formula  system  method  remark  result
As2Se3 (amorphous)  one H2O molecule, at the transition state in the bottleneck of one simulation cell, centered 2.18 Å from the nearest atom of the unperturbed glass, shortest contact H···Se 2.28 Å  r2SCAN+rVV10  a learned potential made the glass  7th highest harmonic frequency from the guest-only partial Hessian 220 1/cm; 8th highest harmonic frequency from the guest-only partial Hessian 170 1/cm
TiSi2O6 (amorphous)  one Cl2 molecule, at one cell's bottleneck, in a ring of 4 Ti, 5 Si and 9 O atoms, centred 1.96 Å from the nearest atom of the undisturbed glass, closest contact Cl to O 2.65 Å, at the transition state  r2SCAN+rVV10  a learned potential made the glass; for the intact gas, which may also react with the glass  harmonic wavenumber ν̃ of the highest-frequency guest mode in a rigid glass matrix 530 1/cm; 2nd highest guest harmonic frequency in the frozen-host approximation 270 1/cm; rigid-host harmonic frequency ω of guest mode 3 (in descending order of frequency) 190 1/cm; 4th highest harmonic frequency from the guest-only partial Hessian 170 1/cm; 5th highest harmonic frequency from the guest-only partial Hessian 110 1/cm
Al2SiO5 (amorphous)  one Ne atom, at one cell's bottleneck, in a ring of 2 Al, 3 Si and 5 O atoms, centred 1.62 Å from the nearest atom of the undisturbed glass, closest contact Ne to O 2.20 Å, at the transition state  r2SCAN+rVV10  a learned potential made the glass  harmonic wavenumber ν̃ of the highest-frequency guest mode in a rigid glass matrix 420 1/cm; 2nd highest guest harmonic frequency in the frozen-host approximation 300 1/cm
InGaZnO4 (amorphous)  one Kr atom, most favorable site in one cell, center to nearest glass atom 1.67 Å before insertion, shortest contact after insertion 2.75 Å for Kr–O, no thermal motion  r2SCAN+rVV10  a learned potential made the glass; bonds of the glass change; the energy may include a settling of the glass  harmonic wavenumber ν̃ of the highest-frequency guest mode in a rigid glass matrix 170 1/cm; 2nd highest guest harmonic frequency in the frozen-host approximation 150 1/cm; rigid-host harmonic frequency ω of guest mode 3 (in descending order of frequency) 110 1/cm
GeS2 (amorphous)  one NH3 molecule, most favorable site in one cell, center to nearest glass atom 2.55 Å before insertion, shortest contact after insertion 2.00 Å for N–Ge, no thermal motion  r2SCAN+rVV10  a learned potential made the glass  harmonic wavenumber ν̃ of the highest-frequency guest mode in a rigid glass matrix 3390 1/cm; 2nd highest guest harmonic frequency in the frozen-host approximation 3280 1/cm; rigid-host harmonic frequency ω of guest mode 3 (in descending order of frequency) 3100 1/cm; 4th highest harmonic frequency from the guest-only partial Hessian 1590 1/cm; 5th highest harmonic frequency from the guest-only partial Hessian 1540 1/cm; 6th highest harmonic frequency from the guest-only partial Hessian 1330 1/cm
non-crystalline SiOₓ of composition x = 1.75 (Si40O70 cell)  one He atom, at one cell's bottleneck, in a ring of 8 Si and 7 O atoms, centred 2.25 Å from the nearest atom of the undisturbed glass, closest contact He to O 2.35 Å, at the transition state  r2SCAN+rVV10  the glass is a bond-switching model  harmonic wavenumber ν̃ of the highest-frequency guest mode in a rigid glass matrix 390 1/cm; 2nd highest guest harmonic frequency in the frozen-host approximation 350 1/cm